formula  symmetry  system  method  remark  result  experimental value
β-cobalt  -  -  DFT (PBEsol)  -  mean distance to the nearest neighbour 2.458 Å; lattice constant a 3.476 Å; mean distance from the Co site to its 12 nearest neighbours 2.458 Å  a = 3.55 Å (β, fcc)
NaLiMn3O6  C2  +3% uniaxial strain along [100]  DFT (PBEsol)  -  lattice constant a 5.466 Å; lattice constant b 8.378 Å; lattice constant c 5.507 Å; density 4.118 g/cm³; mean distance to the nearest neighbour 1.950 Å; shortest distance from Mn to its first shell of neighbours 1.875 Å  -
C2 Pb1 Si2 Sn1  P3m1, trigonal  -  rev-vdW-DF2  -  lattice constant a 3.161 Å; lattice constant c 23.16 Å; density 6.732 g/cm³; mean distance to the nearest neighbour 2.126 Å; shortest distance from Sn to its first shell of neighbours 2.259 Å; longest distance from Sn to its first shell of neighbours 2.329 Å  -
O7 P2 V1  P2₁/c, monoclinic  -2.4% (001) biaxial strain, out-of-plane dimension fixed  DFT (PBEsol)  doubtful  density of states within about 0.4 eV of the Fermi level 0.316 states/eV per atom; spin polarisation near the Fermi level 99.65 %  -
Mo2 S1 Te7 W2  Pm, monoclinic  uniaxial strain ε = -1% along [100]  rev-vdW-DF2  -  volume 24 Å³/atom  -
O1 Ta1 Te1  Cmmm, orthorhombic  -  r2SCAN meta-GGA  -  density 9.672 g/cm³; mean distance to the nearest neighbour 2.308 Å; lattice constant a 6.773 Å; lattice constant b 9.944 Å; lattice constant c 3.309 Å; mean distance from the Te site to its 3 nearest neighbours 2.756 Å  -
Al2 La1 Lu1 O6  I4̄2m, tetragonal  under biaxial strain of +2% in the (001) plane  mBJ  -  computed smallest direct gap 4.809 eV  -
Ge3 O8 Ti1  C2/m, monoclinic  -  rigid-ion Morse (force field)  -  volume 10 Å³/atom  -
Mo1 Ru1  P4/mmm, tetragonal  -  DFT (PBEsol)  -  volume 14 Å³/atom  -
ZrTe₂ (zirconium ditelluride)  -  2D form, +1.5% in-plane biaxial strain  DFT (PBEsol)  -  lowest optical phonon at the zone centre (negative if imaginary) 97.63 cm⁻¹  -
TiVO4  Pmn21  -  r2SCAN+D3(BJ)-ATM  -  net moment 0.2 μB/atom  -
A15 trimolybdenum silicide  Pm3̄n, cubic  -  DFT (PBEsol)  -  bulk modulus 268 GPa  -
Ge1 Mo1 Si3 V1  Amm2, orthorhombic  -  vdW-DF  -  volume 14 Å³/atom  -
Ni5 Pd2  R3̄m, rhombohedral  moments aligned ferromagnetically  DFT (PBEsol)  -  volume 12 Å³/atom  -
BaSr2MgGe2O8  P-3m1  -1.5% biaxial strain in the (0001) plane  r2SCANh  -  computed band gap 5.4 eV  -
Hf1 S8 Sn2 Zr1  P3m1, trigonal  -  PET-OMAD-S+D3(BJ) (machine-learned potential)  -  energy of formation -1.1 eV/atom  -